DFT (r2SCAN) run on Y₂RhPt (space group #26) finished: absorption of a small sphere in water (400 to 700 nm) = 15 μm²/μm³, absorption of a small sphere in water (700 to 1350 nm) = 5.0 μm²/μm³
DFT (r2SCAN) run on MgAg₃Ga₃ (space group #148) finished: field gradient Vzz (Mg) = 2.32 ×10²¹ V/m², field gradient's asymmetry (Mg) = 0.00, quadrupole coupling size (Mg) = 11.2 MHz, highest NQR line (Mg) = 3.35 MHz, field gradient Vzz (Ag) = 6.10 ×10²¹ V/m², field gradient's asymmetry (Ag) = 0.75
DFT (r2SCAN) run on Nb₂AlSb₃ (space group #115) finished: colour CIELAB (L*) = 75, colour CIELAB (a*) = -1, colour CIELAB (b*) = -2, colour CIELAB (C*) = 2
r2SCAN+U shifted to the HSE06 gap run on NiFeO₃ (space group #146) finished: calculated onset above band gap = 0.12 eV, onset of direct absorption at 10 per μm = 1.72 eV, direct absorption at 589 nm = 41 per μm, efficiency of an ideal solar cell 0.5 μm thick by direct absorption = 26.7 %